compound & symmetry & system & theory & remark & result \\
\hline
MnAuZn₆ & P4/mmm & magnetic moments reversed on every other (100) plane & DFT-r2SCAN & - & magnetic moment 0.0 μB/atom \\
Ba3HfZr2Sb6 & C2/m & - & HISS & - & mean atomic volume 32 Å³ per atom \\
In₂GeS & Pmn2₁ & - & DFT (LDA) & - & mean atomic volume 27 Å³ per atom \\
PtNi₂Cu₃ & Amm2 & sheared by +3.38% between the [001] and [100] axes & TM & - & calculated band gap 0.0 eV \\
ZnIn₂S₄ & - & ultrathin sheet & DFT (LDA) & doubtful: the smearing may have much effect on the result & average in-plane Young's modulus of the sheet 89.61 N/m \\
HfIrCuIn & F-43m & - & DFT-PBEsol & - & mean density of states in a window of roughly ±0.2 eV centred on EF 0.589 states/eV per atom; Fermi-surface average of vF 4.451 10⁵ m/s; arithmetic mean of the Voigt and Reuss shear moduli 43.58 GPa; Hill Young's modulus EH 120.9 GPa; stiffness matrix element C11 200.2 GPa; stiffness matrix element C12 166.5 GPa \\
Cd₃ZnSSe₃ & P3m1 & under uniaxial strain of +1.5% in the [1-100] direction, other dimensions fixed & OFR2 & - & calculated band gap 0.7 eV \\
HfZrNb4Mo2C6 & Pm & - & DFT-PBEsol & - & mean atomic volume 12 Å³ per atom \\